When the Mo adatom on Al/Mo-terminated A15 Mo3Al(100) (ideal surface with the energetically preferred termination) is calculated with PBEsol (remark: not checked against measurements; this ideal face wouldn't be stable in equilibrium), the effective formation energy (stoichiometric bulk reference, 300 °C) is 0.74 eV.
We ran r2SCAN ΔSCF on r2SCAN+rVV10 geometries on a C atom (bonded to 3 H and Al) of intact adsorbed AlMeCl2 on bare (100)-oriented silicon surface with asymmetric dimers in a primitive (2×2) pattern (at a coverage of 0.85/nm²) (remark: its lab check passed, but had no case like this; at best metastable, as a reacted form is lower) and found that its C 1s BE (vs. E_vac of the adsorbate-free surface, one-point calibration to experiment) is 289.08 eV.
We ran PBE0-D3(BJ)//ωB97X-D3(BJ) on the gas-phase dissociative ionization e⁻ + Sn(NH2)4 → Sn(NH2)3⁺ + NH2 + 2 e⁻ (remark: not checked against measurements; a structure keeps a stray imaginary mode) and found that its thermodynamic energy threshold E_thr at 0 K is 9.58 eV.
We ran ωB97M-V//ωB97X-D3(BJ) on gaseous HfF(NMe2)2⁺ (cation of: bis(dimethylamido)fluorohafnium) and found that its ground-state spin multiplicity (2S + 1) is 1.
We ran a collision-limit estimate on PBE0-D3(BJ) on the gas-phase reaction GeCl3(acac) → GeCl3 + acac (acac: acetylacetonato) (remark: not checked against measurements) and found that its log10 of the upper-bound first-order rate constant (s⁻¹) in the high-pressure limit at 200 °C is -9.9, its log10 of the upper-bound first-order rate constant (s⁻¹) in the high-pressure limit at 300 °C is -4.5 and its log10 of the upper-bound first-order rate constant (s⁻¹) in the high-pressure limit at 400 °C is -0.8.
When an In atom (neighbours O at 2.05, 2.08, 2.11, 2.19 and 2.33 Å; nearest metal In at 3.17 Å; 2.08 Å from the defect) at an O vacancy (charge +2; the missing O was bonded to 1 In and 2 Ga; nearest metals Ga at 2.0 Å, In at 2.1 Å, Ga at 2.3 Å, Zn at 2.7 Å and In at 3.4 Å) in amorphous mixed oxide of indium, gallium and zinc in the atomic proportions 3:1:1 is calculated with LAK ΔSCF on r2SCAN geometries (remark: not checked against measurements; a learned potential made the glass; without the cell's charged background, about 0.2 eV higher per unit of positive charge), the ΔEB(In 3d) with respect to the pristine-film In average is 0.37 eV.
We ran rev-vdW-DF2 on the reaction cyclo[CH2CHCHCHCHCH]* → C6H6* + H* on Mo/N-terminated β-Mo2N(001) (remark: not checked against measurements) and found that its ΔrE for separately adsorbed species is -0.70 eV.
When the gas-phase dissociative ionization e⁻ + Ta(NEt)Br3 → TaBr3 + NEt⁺ (rearranged) + 2 e⁻ is calculated with ωB97M-V//ωB97X-D3(BJ) (remark: not checked against measurements; a ground state's spin is unsure), the thermodynamic energy threshold E_thr at 0 K is 13.02 eV.
We ran transition-state theory on rev-vdW-DF2//r2SCAN+rVV10 on the reaction [C5H7O2]* + Mo(C6H6)2 → [C5H7O2]Mo(C6H6)* + C6H6 at a full inhibitor layer of acetylacetone (enol) (bound by Hacac → C5H7O2* + ½ H2; 2.7 per nm²) on clean W(110) (supercell area 1.48 nm², p_gas = 10 Pa) (remark: not checked against measurements; a spectator ligand has slipped on or left its metal; a structure isn't fully relaxed; from a constrained structure, not a true saddle; with estimated vibrations) and found that its log10 of the site-normalized net reaction rate in s⁻¹ at 150 °C, with competing channels neglected is -19.6, its log10 of the site-normalized net reaction rate in s⁻¹ at 250 °C, with competing channels neglected is -16.2 and its log10 of the site-normalized net reaction rate in s⁻¹ at 350 °C, with competing channels neglected is -13.8.
When H₃PO₄-promoted Si–N hydrolysis of the silicon nitride model cluster Si(NH₂)₂F-N(SiH₃)₂ in water (associative attack at 1 molar etchant, with 3 more water molecules included explicitly) is calculated with ωB97M-V/SMD//B3LYP-D4 (remark: this method missed its lab check), the Gibbs energy change from the isolated reactants to the fourth transition state (silicon–oxygen bond formation) at 25 °C is -28.8 kJ mol⁻¹, the ΔG of adduct intermediate IM4 with respect to the separate reactants at 25 °C is -46.4 kJ mol⁻¹, the ΔG of the fifth intermediate (adduct) vs. separated reactants at 25 °C is -51.0 kJ mol⁻¹, the Gibbs energy of the sixth transition state relative to the separated reactants (H transfer, 25 °C) is -25.9 kJ/mol, the relative free energy ΔG of the adduct intermediate Int6 at 25 °C with the separated reactants taken as zero is -48.4 kJ mol⁻¹ and the Gibbs energy of the seventh transition state relative to the separated reactants (Si-N breaks, 25 °C) is -31.2 kJ/mol.
When the gas-phase dissociative electron attachment e⁻ + B(iPr)Cl2 → B(iPr)Cl + Cl⁻ is calculated with PBE0-D3(BJ)//ωB97X-D3(BJ) (remark: not checked against measurements), the thermodynamic energy threshold E_thr at 0 K is 1.62 eV.
We ran HSE06 on r2SCAN geometries on a Ga atom (bonded to 4 O at 1.79 to 1.90 Å) in amorphous In-Ga-Zn oxide (In:Ga:Zn = 1:1:4) (defect-free, quenched sample 4) (remark: such values missed their lab check; a learned potential made the glass; the sign means little, as η is near 1) and found that its ⁷¹Ga quadrupole coupling C_Q (eQV_zz/h) is 15.0 MHz.
We ran r2SCAN on interstitial N segregated to the tetragonal WSi₂(110)/TiN(111) interface with Ti termination of the TiN (energetically preferred interstitial site, solute coverage of one atom per 0.71 nm², surface unit cells matched 4:9, relative rotation 0.2°, 1.2% and 0.4% strain on TiN) (remark: not checked against measurements; an idealized interface, with no sites tried inside the TiN) and found that its segregation energy referenced to an interstitial site in bulk WSi₂ (negative values favor segregation) is -3.96 eV.
When a Ga atom (neighbours O at 1.89, 1.93, 1.94 and 1.99 Å; H at 1.62 Å; nearest metal Ga at 2.78 Å; 1.62 Å from the defect) at an O vacancy holding one H (charge 0; as H on metal; the missing O was bonded to 3 Ga; nearest metals Ga at 1.8 Å, Ga at 2.0 Å, Ga at 2.2 Å, Ga at 3.2 Å and Ga at 3.3 Å) in am-Ga₂O₃ is calculated with r2SCAN (remark: a learned potential made the glass; this form is never the stable one in HSE06), the l = 0 component of the spin population in the atom's PAW augmentation sphere is 0.023 electrons, the l = 1 projected spin population in the atom's PAW augmentation sphere is 0.024 electrons and the d spin density integrated over the atom's PAW sphere is 0.004 electrons.
We ran rev-vdW-DF2 on the reaction Ru(CH2CHCHCH2)(PhEt)* → Ru(CH2CHCHCH)(PhEt)* + H* on Ru(0001) precovered with 7.5 NH per nm² (1.59 nm² cell, PhEt: ethylbenzene) (remark: this method missed its lab check on clean surfaces' barriers) and found that its activation barrier relative to the adsorbed reactant is 0.67 eV, its ETS relative to the gas-phase reactant is -0.42 eV and its ΔETS relative to the clean surface (gas-phase reference for both) is 2.48 eV.
When the ligand transfer F* + HI → I* + HF, which hands I to a top Zn atom (originally bonded to 4 F and 1 O) on fluorinated w-ZnO(101̄0) (11.9 F/nm²) (lateral cell area of 1.34 nm²) is calculated with HSE06-D3(BJ)//r2SCAN+rVV10 (remark: r2SCAN+rVV10 missed its lab check on barriers; the surface is metastable, as it has a lower form), the energy barrier from the adsorbed state is 0.10 eV, the relative energy of the transition state, with the separated reactants as zero is -0.31 eV, the reverse barrier from the adsorbed products is 0.81 eV and the overall energy barrier, desorption included (largest energy rise from any state to any later state) is 0.11 eV.
We ran r2SCAN-D4//ωB97X-D3(BJ) on the gas-phase protolysis MoCl5 + CH3CH(CH3)OH → Mo(CH3CH(CH3)O)Cl4 + HCl (remark: the same calculation in ωB97M-V missed its lab check on activation energies) and found that its Δ‡H at 298 K (doublet PES, referenced to separated reactants) is -22.2 kJ mol⁻¹.
When an unsupported (112) film with a thickness of 0.66 nm, made of tetragonal niobium monophosphide in I4₁md, #109 (6-atomic-layer slab, asymmetrically terminated, topmost layer Nb, 300 K, J ∥ [111̄]) is calculated with RPBE on rescaled r2SCAN geometries (remark: not checked against measurements; functionals differ widely on its moments), the G_ball/W is 3.37 G₀/nm, the G_ballistic/A is 0.396 ×10¹⁵ S/m², the ballistic G/A as a fraction of the bulk value is 10.7, the σ/σ_bulk (same constant τ) is 6.35 and the relative contribution of the majority spin channel to the total ballistic conductance is 44 %.
When the reaction Ru(EtCp)2 → C14H17Ru* + H* (by C-H scission; Ru(EtCp)2 = bis(ethylcyclopentadienyl)ruthenium) at a full inhibitor layer of benzotriazole (bound by benzotriazole → C6H4N3* + ½ H2; 4.7 per nm²), less one molecule per cell, on clean Cu(111) (supercell area 1.48 nm², p_gas = 10 Pa) is calculated with transition-state theory on optB88-vdW//r2SCAN+rVV10 (remark: not checked against measurements; assumes that the H is carried off; the inhibitors move aside, over an unknown barrier; with estimated vibrations), the log10 of the site-normalized net reaction rate in s⁻¹ at 150 °C, with competing channels neglected is -21.4, the log10 of the site-normalized net reaction rate in s⁻¹ at 250 °C, with competing channels neglected is -17.4 and the log10 of the site-normalized net reaction rate in s⁻¹ at 350 °C, with competing channels neglected is -14.7.
When Li-In co-doped h-BN-like ZnO (4.17% Li, 4.17% In of cation sites), constrained to be planar (0 GPa, Zn₄₄Li₂In₂O₄₈ quasirandom supercell, single configuration) is calculated with PBEsol (remark: not checked against measurements), the energy relative to the wurtzite phase is 102.4 meV per formula unit.
We ran LAK on r2SCAN geometries on an O atom (bonded to 2 In, 1 Ga and 1 Zn; 3.55 Å from the defect) at interstitial H (charge +1; as a hydroxyl; nearest metals Ga at 2.3 Å, Ga at 2.3 Å, Zn at 2.7 Å, In at 2.8 Å and Zn at 3.0 Å) in amorphous mixed oxide of indium, gallium and zinc in the atomic proportions 2:1:2 (remark: such values missed their lab check; a learned potential made the glass) and found that its C_Q(¹⁷O) is 2.71 MHz.
When H₂ adsorbed at the (011) face of IrSi with Si termination (axis convention b < a < c) is calculated with r2SCAN+rVV10//rev-vdW-DF2 (remark: the same calculation in rev-vdW-DF2 missed its lab check), the binding energy to the surface (negative if bound) is -0.07 eV.
We ran HSE06 on a H–H defect pair (Hᵢ–Hᵢ) in ferroelectric orthorhombic hafnium(IV) oxide (charge +1, spin 1/2, about C1 symmetry, nucleus: H with 1 O at 1.04 Å and 2 Hf at 2.30 to 2.50 Å, part of the defect and with the most spin) (remark: this charge is never the stable one; the electron may be partly the host's own) and found that its weakest principal component of the ¹H hyperfine interaction is 20.9 MHz, its ¹H hyperfine parameter A2 (principal values ordered by magnitude) is 25.0 MHz and its largest-magnitude principal value of the ¹H hyperfine tensor is 88.3 MHz.
We ran B3LYP-D4/C-PCM on the third intermediate in the aqueous cleavage of the Si-N bond of Si(NH2)2(OH)-NHSiH3 (a cluster model of silicon nitride) by water (helped by H3PO4) (3 further explicit waters, etchant at 1 mol/L, associative path; at this point: adduct) and found that its Si–N distance to the leaving group is 1.772 angstrom.
We ran r2SCAN+rVV10 on the reaction La* + F* + Zn(C2H5)2(g) → La(C2H5)* + ZnF(C2H5)(g) at a top La atom (originally bonded to 9 F) on (0001) LaF₃ (lateral cell area of 1.33 nm²) (remark: not checked against measurements) and found that its reaction energy of ligand uptake is 1.68 eV.
When gaseous WOI is calculated with PBE0-D3(BJ), the W–I(ligand) bond length at the W centre is 2.642 angstrom, the W–O(ligand) bond length at the W centre is 1.678 angstrom, the IAO atomic charge at the W centre is 0.92 e and the Bader charge of the central W atom is 1.38 e.
When a Zn atom (bonded to 4 O; 2.52 Å from the defect) at interstitial H (charge +1; as a hydroxyl; nearest metals Zn at 2.5 Å, In at 2.6 Å, In at 2.6 Å, In at 2.7 Å and Ga at 2.9 Å) in reduced-density amorphous InGaZnO₄ (ρ = 5.53 g cm⁻³) is calculated with r2SCAN (remark: not checked against measurements; a learned potential made the glass; without the cell's charged background, about 0.2 eV higher per unit of positive charge; with the core hole its sign may differ), the initial-state chemical shift of the Zn 1s binding energy from its mean in the defect-free film is 0.05 eV and the initial-state Zn 1s core-level binding energy shift relative to the same atom in the defect-free structure is 0.30 eV.
We ran ωB97M-V//ωB97X-D3(BJ) on gaseous PbI3 (name: lead triiodide) (remark: not checked against measurements) and found that its VIE is 8.53 eV, its adiabatic IP (cation undergoes rearrangement) is 7.75 eV and its adiabatic EA is 4.32 eV.
We ran LC-ωPBE-D3(BJ)/SMD//B3LYP-D4 on the aqueous cleavage of the Ge-Sn bond of Ge(OH)3-SnH3 (a cluster model of GeSn) by HF (3 further explicit waters, etchant at 1 mol/L, associative path) (remark: this method missed its lab check; the change with temperature is unreliable) and found that its log10 of the pseudo-first-order Eyring rate constant per bond in s⁻¹ at 80 °C and 1 mol/L etchant is -10.1.
When a vacancy–C defect pair (V_Si–C_Si) in beta-trisilicon tetranitride (charge -4, C1 symmetry, local vibrational mode: the highest of 2 found about its light atoms, mainly a stretch of N-C) is calculated with HSE06 at r2SCAN's lattice (remark: the structure may be metastable in r2SCAN; further local modes may be missing), the wave number within the harmonic approximation is 1717 1/cm.
We ran LC-ωPBE-D3(BJ)/SMD//B3LYP-D4 on the aqueous cleavage of the Hf-N bond of Hf(NH2)3-NHHf(NH2)3 (a cluster model of a nitrogen-rich nitride of Hf) by HCl (3 additional explicit water molecules, 1 M preassociated etchant, incoming ligand binds to the metal first) (remark: this method missed its lab check; the vibrations don't confirm a saddle; includes the metal's uptake of water; the metal may hold too few waters; forms with a further bridge, which can be much lower, were left out) and found that its first transition-state free energy referenced to the reactants at infinite separation (hafnium–chlorine bond formation, 25 °C) is -434.6 kJ mol⁻¹.
We ran ωB97M-V/SMD//B3LYP-D4 on the wet-chemical step in which aqueous OH⁻ breaks the Si-Br bond on post-halogen-etch silicon (modeled as the cluster SiH(SiH₃)₂-Br) (direct mechanism with no adduct intermediate, 3 additional explicit waters, etchant concentration 1 mol/L) (remark: this method missed its lab check) and found that its relative electronic energy of the pre-reactive complex (separated reactants set to zero) is -23.0 kJ mol⁻¹ and its electronic energy of the product complex relative to the isolated reactants is -168.4 kJ mol⁻¹.